Simulation summary

Hf2Ti4C3N3 in #8, Fe_Ti (site 1 of 4), 25% Fe doping by PBEsol -> density of states within about 0.4 eV of the Fermi level 0.355 states/eV per atom
W2MoCrN4 in #164, vanadium substituting for Cr, on 1 of 4 sublattice sites by vdW-DF-cx (remark: doubtful) -> density of states within about 0.4 eV of the Fermi level 0.465 states/eV per atom, spin polarisation near the Fermi level 6.03 %, net spin moment of the cell 1.334 μB, largest spin moment on one atom 0.936 μB
Ni3Al5 in #12 by PBEsol -> density of states within about 0.4 eV of the Fermi level 0.404 states/eV per atom
SnGe2 in P-3m1 by LDA -> density of states within about 0.4 eV of the Fermi level 0.059 states/eV per atom
W in #229 by SCAN -> density of states within about 0.4 eV of the Fermi level 0.415 states/eV per atom
pyrite-type SiP2, Va_P (q = 0), supercell of 24 atoms by PBEsol -> density of states within about 0.4 eV of the Fermi level 0.199 states/eV per atom
FeCoPtNi in #47 by PBE -> density of states within about 0.4 eV of the Fermi level 0.769 states/eV per atom, spin polarisation near the Fermi level -44.60 %, largest spin moment on one atom 2.923 μB
Al2In2Sb3N in Cmm2 by PBEsol (remark: doubtful) -> density of states within about 0.4 eV of the Fermi level 0.246 states/eV per atom
Ti4NiAl11 in #99, Si_Al (site 3 of 7), 9.09% Si doping by PBEsol -> density of states within about 0.4 eV of the Fermi level 0.490 states/eV per atom, net spin moment of the cell 0.003 μB, largest spin moment on one atom 0.001 μB
Lu2Zn17 in #166, Cd_Zn (10-fold site), on 1 of 34 sublattice sites by PBEsol -> density of states within about 0.4 eV of the Fermi level 0.232 states/eV per atom
Zr2CSn MAX phase in P63/mmc, B substituting for C, 1 in 8 by PBE -> density of states within about 0.4 eV of the Fermi level 0.383 states/eV per atom
Ga2NP in R3m, neutral P vacancy, 28-atom cell by PBEsol -> density of states within about 0.4 eV of the Fermi level 0.102 states/eV per atom
rutile VO2 by LAK -> density of states within about 0.4 eV of the Fermi level 0.430 states/eV per atom, spin polarisation near the Fermi level 99.76 %, largest spin moment on one atom 1.117 μB
C15 TaCo2 in Fd-3m, Mo substituting for Ta, 25% Mo by PBEsol -> density of states within about 0.4 eV of the Fermi level 1.543 states/eV per atom, spin polarisation near the Fermi level -9.91 %, largest spin moment on one atom 0.340 μB
cubic Laves phase TiCo2, Va_Ti (q = 0), supercell of 24 atoms by r2SCAN -> density of states within about 0.4 eV of the Fermi level 1.316 states/eV per atom
Nb3HfO8 in Immm, F substituting for O (site 3 of 5), 1 in 16 by optB88-vdW -> density of states within about 0.4 eV of the Fermi level 0.311 states/eV per atom